Computed values

At the DFT (r2SCAN) level, TiSrTeO₆ [P3̄1c] shows a Ti 3d orbital occupancy per atom of 1.9, an occupied Ti 3d band centre relative to the VBM of -2.57 eV, a Te 5s orbital occupancy per atom of 0.7, an occupied Te 5s band centre relative to the VBM of -8.51 eV, a Te 5p orbital occupancy per atom of 1.2 and an occupied Te 5p band centre relative to the VBM of -4.76 eV. At the DFT (r2SCAN) level, Ni₈Ge₂Si [C2/m] shows a Ni 3d orbital occupancy per atom of 8.9, a mean energy of the filled nickel 3d states measured from the Fermi level of -1.99 eV, a Ge 4s orbital occupancy per atom of 1.5, a mean energy of the filled germanium 4s states measured from the Fermi level of -9.94 eV, a Ge 4p orbital occupancy per atom of 3.1 and a mean energy of the filled germanium 4p states measured from the Fermi level of -4.69 eV. At the DFT (r2SCAN) level, La3Ag3Al8 [Immm] shows an Al 3p orbital occupancy per atom of 2.2 and a mean energy of the filled aluminum 3p states measured from the Fermi level of -2.90 eV. At the r²SCAN+U level, CrY₂O₅ [Pnma] shows an Y 4d orbital occupancy per atom of 1.1, an occupied Y 4d band centre relative to the VBM of -3.98 eV, a Cr 3d orbital occupancy per atom of 4.0, an occupied Cr 3d band centre relative to the VBM of -3.72 eV, an O 2p orbital occupancy per atom of 4.9 and an occupied O 2p band centre relative to the VBM of -3.56 eV. According to r²SCAN+U, UMoO5 [Pcca] has a U 6d orbital occupancy per atom of 1.5, an occupied U 6d band centre relative to the VBM of -4.49 eV, a U 5f orbital occupancy per atom of 2.5, an occupied U 5f band centre relative to the VBM of -2.04 eV, a Mo 4d orbital occupancy per atom of 3.5 and an occupied Mo 4d band centre relative to the VBM of -4.70 eV. At the r²SCAN+U+rVV10 level, CoN₄H₁₀S₂O₈ [P1̄] shows a Co 3d orbital occupancy per atom of 7.2, an occupied Co 3d band centre relative to the VBM of -2.31 eV, a N 2p orbital occupancy per atom of 3.8, an occupied N 2p band centre relative to the VBM of -6.85 eV, a H 1s orbital occupancy per atom of 0.4 and an occupied H 1s band centre relative to the VBM of -7.57 eV. At the r²SCAN+rVV10 level, Tl2TiBr2Cl4 [C2/m] shows a Cl 3p orbital occupancy per atom of 5.4 and an occupied Cl 3p band centre relative to the VBM of -2.04 eV. According to r²SCAN+rVV10, C₁₄H₁₁ClN₄O₂S [P1̄] has a C 2p orbital occupancy per atom of 2.7, an occupied C 2p band centre relative to the VBM of -5.25 eV, a H 1s orbital occupancy per atom of 0.6, an occupied H 1s band centre relative to the VBM of -6.49 eV, an O 2p orbital occupancy per atom of 4.8 and an occupied O 2p band centre relative to the VBM of -4.24 eV.